First-principles data

When W at the Ge position in rutile germanium(IV) oxide in P4_2/mnm, no. 136 (charge +1, spin 1/2, about D2h symmetry, nucleus: W with 6 O at 1.92 to 1.94 Å, part of the defect and with the most spin) is calculated with PBEsol on HSE06 geometries (remark: transition-metal guests' couplings missed their lab check; much of the isotropic part may be the PAW potential's error; the PAW potential made test molecules' isotropic parts too large; the orbital term is left out, and may be large; the isotropic part lacks core polarization), the A_iso(¹⁸³W) is -21.2 MHz.